Computed values

Compound  System  Method  Principal ¹⁴N hyperfine value (smallest in size) [MHz]  Principal ¹⁴N hyperfine value (middle in size) [MHz]  Principal ¹⁴N hyperfine value (largest in size) [MHz]  Core-polarization part of the isotropic ¹⁴N hyperfine coupling [MHz]
gallium nitride GaN  Ca–H defect pair (Ca_Ga–Hᵢ), charge +1, spin 1/2, about C1 symmetry, nucleus: N with 3 Ga at 1.96 to 1.98 Å and 1 Ca at 2.28 Å, with the most spin  HSE06  -8.67  -8.74  97.2  -35.9